Computed values

LAK + a wind-force scattering model run on tetragonal titanium trialuminide in I4/mmm, no. 139, vacancy-mediated Al self-diffusion jump, 2.71 Å hop from the Al 4d site to a symmetry-equivalent site, Δr = (-0.5, -0.5, 0) in fractional coordinates, D022 phase (remark: the same calculation in r2SCAN missed its lab check; the scattering model may not suit this case; its sign is often wrong in transition metals) finished: electron-wind coefficient K = Z*_wind ρ for current along the jump (negative for a push along the electron flow) = -129 μΩ cm
PBEsol + a wind-force scattering model run on orthorhombic dinickel silicide in Pnma, no. 62, vacancy-mediated Ni self-diffusion jump, migration path of length 2.54 Å and fractional vector [-0.5, 0, -0.09] within one Ni sublattice, Wyckoff position 4c, closest neighbor Si at 2.32 Å (remark: the same calculation in r2SCAN missed its lab check; its sign is often wrong in transition metals) finished: electron-wind coefficient K = Z*_wind ρ for current along the jump (negative for a push along the electron flow) = -168 μΩ cm
RPBE + a wind-force scattering model run on orthorhombic titanium disilicide in Fddd, no. 70, vacancy-mediated Si self-diffusion jump, 2.52 Å hop along (0.25, 0.07, 0.25) in crystal coordinates, cell axes labeled in order of increasing length (remark: the same calculation in r2SCAN missed its lab check; its sign is often wrong in transition metals) finished: electron-wind coefficient K = Z*_wind ρ for current along the jump (negative for a push along the electron flow) = -43 μΩ cm
r2SCAN + a wind-force scattering model run on cubic elemental tantalum in Im-3m, no. 229, exchange of a solute Sn atom with a neighboring Ta vacancy, jump vector (0.5, 0.5, 0.5) in fractional coordinates, jump length 2.86 Å (remark: this method missed its lab check; its sign is often wrong in transition metals) finished: electron-wind coefficient K = Z*_wind ρ for current along the jump (negative for a push along the electron flow) = 98 μΩ cm
RPBE + a wind-force scattering model run on hexagonal elemental ruthenium in P6₃/mmc, no. 194, exchange of a solute Si atom with a neighboring Ru vacancy, jump vector (0.33, 0.67, 0.5) in fractional coordinates, jump length 2.64 Å (remark: the same calculation in r2SCAN missed its lab check; its sign is often wrong in transition metals) finished: electron-wind coefficient K = Z*_wind ρ for current along the jump (negative for a push along the electron flow) = 95 μΩ cm
r2SCAN + a wind-force scattering model run on cubic iridium in Fm-3m, no. 225, exchange of a solute Cu atom with a neighboring Ir vacancy, jump vector (0, 0.5, 0.5) in fractional coordinates, jump length 2.72 Å (remark: this method missed its lab check; the calculated sign isn't robust; its sign is often wrong in transition metals) finished: electron-wind coefficient K = Z*_wind ρ for current along the jump (negative for a push along the electron flow) = 4 μΩ cm
PBEsol + a wind-force scattering model run on monoclinic AuAl in P2₁/m, no. 11, vacancy-mediated Au self-diffusion jump, migration between crystallographically equivalent 2e Au sites (shortest contact 2.61 Å, to Al), jump length 3.43 Å, jump vector [0, -1, 0] in units of the cell vectors, β = 92° setting (remark: the same calculation in r2SCAN missed its lab check; may depend on the cell's size) finished: electron-wind coefficient K = Z*_wind ρ for current along the jump (negative for a push along the electron flow) = -143 μΩ cm
LAK + a wind-force scattering model run on orthorhombic ZrAl in Cmcm, no. 63, vacancy-mediated Zr self-diffusion jump, jump vector (0, 0.32, 0.5) in fractional coordinates, jump length 4.08 Å (remark: the same calculation in r2SCAN missed its lab check; its sign is often wrong in transition metals) finished: electron-wind coefficient K = Z*_wind ρ for current along the jump (negative for a push along the electron flow) = -230 μΩ cm
LAK + a wind-force scattering model run on W5Si3 in I4/mcm, jump of one host Si atom into a neighboring Si vacancy, 3.79 Å jump with fractional vector 0.33, -0.17, -0.25, from the 4a Si site to the 8h Si site (remark: the same calculation in r2SCAN missed its lab check; its sign is often wrong in transition metals) finished: electron-wind coefficient K = Z*_wind ρ for current along the jump (negative for a push along the electron flow) = 91 μΩ cm
PBEsol + a wind-force scattering model run on ScAl in Pm-3m, jump of one host Al atom into a neighboring Al vacancy, 3.37 Å jump with fractional vector 1, 0, 0 (remark: the same calculation in r2SCAN missed its lab check; the scattering model may not suit this case; may depend on the cell's size; the crystal distorts easily, so it may depend on the cell; its sign is often wrong in transition metals) finished: electron-wind coefficient K = Z*_wind ρ for current along the jump (negative for a push along the electron flow) = 148 μΩ cm
LAK + a wind-force scattering model run on cubic molybdenum in Im-3m, no. 229, exchange of a solute Al atom with a neighboring Mo vacancy, jump vector (0.5, 0.5, 0.5) in fractional coordinates, jump length 2.73 Å (remark: the same calculation in r2SCAN missed its lab check; its sign is often wrong in transition metals) finished: electron-wind coefficient K = Z*_wind ρ for current along the jump (negative for a push along the electron flow) = 47 μΩ cm
LAK + a wind-force scattering model run on tetragonal ditantalum silicide in I4/mcm, no. 140, vacancy-mediated Si self-diffusion jump, jump vector (0, 0, 0.5) in fractional coordinates, jump length 2.53 Å (remark: the same calculation in r2SCAN missed its lab check; the calculated sign isn't robust; its sign is often wrong in transition metals) finished: electron-wind coefficient K = Z*_wind ρ for current along the jump (negative for a push along the electron flow) = 13 μΩ cm
r2SCAN + a wind-force scattering model run on cubic wolfram in Im-3m, no. 229, exchange of a solute Mn atom with a neighboring W vacancy, jump vector (0.5, 0.5, 0.5) in fractional coordinates, jump length 2.74 Å (remark: this method missed its lab check; its sign is often wrong in transition metals) finished: electron-wind coefficient K = Z*_wind ρ for current along the jump (negative for a push along the electron flow) = -98 μΩ cm
RPBE + a wind-force scattering model run on monoclinic Al₈Mo₃ in C2/m, no. 12, vacancy-mediated Al self-diffusion jump, hop distance 2.65 Å, (Δx/a, Δy/b, Δz/c) = (-0.04, -0.5, 0.18) for β = 101°, from the 4i Al site having Al as its closest neighbor (2.65 Å) to a symmetry-related site (remark: the same calculation in r2SCAN missed its lab check; the scattering model may not suit this case; may be far off, as the crystal has few carriers; the calculated sign isn't robust; its sign is often wrong in transition metals) finished: electron-wind coefficient K = Z*_wind ρ for current along the jump (negative for a push along the electron flow) = -413 μΩ cm
LAK + a wind-force scattering model run on cubic elemental rhodium in Fm-3m, no. 225, exchange of a solute Pt atom with a neighboring Rh vacancy, jump vector (0, 0.5, 0.5) in fractional coordinates, jump length 2.69 Å (remark: the same calculation in r2SCAN missed its lab check; the calculated sign isn't robust; its sign is often wrong in transition metals) finished: electron-wind coefficient K = Z*_wind ρ for current along the jump (negative for a push along the electron flow) = -22 μΩ cm
r2SCAN + a wind-force scattering model run on tetragonal tantalum trialuminide in I4/mmm, no. 139, vacancy-mediated Al self-diffusion jump, D0_22 phase, 2.86 Å hop of Al from Wyckoff position 2b to Wyckoff position 4d, jump vector (0, -0.5, 0.25) in fractional coordinates (remark: this method missed its lab check; may be far off, as the crystal has few carriers; the calculated sign isn't robust; its sign is often wrong in transition metals) finished: electron-wind coefficient K = Z*_wind ρ for current along the jump (negative for a push along the electron flow) = -24 μΩ cm, K (= ρ·Z_wind, j ∥ c, negative along the electron flow) = -7 μΩ cm, electron-wind parameter K, effective wind charge number multiplied by resistivity, current in the basal plane perpendicular to c (negative sign: push along the electron flow) = -44 μΩ cm
RPBE + a wind-force scattering model run on cubic aluminium in Fm-3m, no. 225, exchange of a solute Fe atom with a neighboring Al vacancy, jump vector (0, 0.5, 0.5) in fractional coordinates, jump length 2.83 Å (remark: the same calculation in r2SCAN missed its lab check; the functionals differ widely) finished: electron-wind coefficient K = Z*_wind ρ for current along the jump (negative for a push along the electron flow) = -631 μΩ cm
PBEsol + a wind-force scattering model run on tetragonal niobium trialuminide in I4/mmm, no. 139, vacancy-mediated Al self-diffusion jump, 2.71 Å hop from the Al 4d site to a symmetry-equivalent site, Δr = (-0.5, 0.5, 0) in fractional coordinates, D022 phase (remark: the same calculation in r2SCAN missed its lab check; the scattering model may not suit this case; may be far off, as the crystal has few carriers; its sign is often wrong in transition metals) finished: electron-wind coefficient K = Z*_wind ρ for current along the jump (negative for a push along the electron flow) = -101 μΩ cm
LAK + a wind-force scattering model run on cubic columbium in Im-3m, no. 229, exchange of a solute Si atom with a neighboring Nb vacancy, jump vector (0.5, 0.5, 0.5) in fractional coordinates, jump length 2.86 Å (remark: the same calculation in r2SCAN missed its lab check; its sign is often wrong in transition metals) finished: electron-wind coefficient K = Z*_wind ρ for current along the jump (negative for a push along the electron flow) = 73 μΩ cm
RPBE + a wind-force scattering model run on Pt2Si in I4/mmm, jump of one host Si atom into a neighboring Si vacancy, 3.95 Å jump with fractional vector -1, 0, 0 (remark: the same calculation in r2SCAN missed its lab check; its sign is often wrong in transition metals; the jump passes through an intermediate minimum) finished: electron-wind coefficient K = Z*_wind ρ for current along the jump (negative for a push along the electron flow) = -84 μΩ cm
PBEsol + a wind-force scattering model run on cubic PtAl in P2₁3, no. 198, vacancy-mediated Al self-diffusion jump, jump vector (-0.19, 0.31, 0.5) in fractional coordinates, jump length 3.02 Å (remark: the same calculation in r2SCAN missed its lab check; its sign is often wrong in transition metals) finished: electron-wind coefficient K = Z*_wind ρ for current along the jump (negative for a push along the electron flow) = -24 μΩ cm
LAK + a wind-force scattering model run on trigonal Cu₂Al₃ in P-3m1, no. 164, vacancy-mediated Cu self-diffusion jump, jump vector (1, 1, 0) in fractional coordinates, jump length 4.1 Å (remark: the same calculation in r2SCAN missed its lab check; the jump passes through an intermediate minimum) finished: electron-wind coefficient K = Z*_wind ρ for current along the jump (negative for a push along the electron flow) = -83 μΩ cm
RPBE + a wind-force scattering model run on cubic PdAl in P2₁3, no. 198, vacancy-mediated Pd self-diffusion jump, jump vector (0.2, -0.3, 0.5) in fractional coordinates, jump length 3 Å (remark: the same calculation in r2SCAN missed its lab check; its sign is often wrong in transition metals) finished: electron-wind coefficient K = Z*_wind ρ for current along the jump (negative for a push along the electron flow) = -248 μΩ cm
PBEsol + a wind-force scattering model run on orthorhombic platinum monosilicide in Pnma, no. 62, vacancy-mediated Si self-diffusion jump, jump vector (-0.5, 0, 0.33) in fractional coordinates, jump length 3.41 Å (remark: the same calculation in r2SCAN missed its lab check; the crystal distorts easily, so it may depend on the cell; its sign is often wrong in transition metals) finished: electron-wind coefficient K = Z*_wind ρ for current along the jump (negative for a push along the electron flow) = -32 μΩ cm, electron-wind coefficient K = Z*_wind ρ for current along a (negative for a push along the electron flow) = -49 μΩ cm, K (= ρ·Z_wind, j ∥ c, negative along the electron flow) = 1 μΩ cm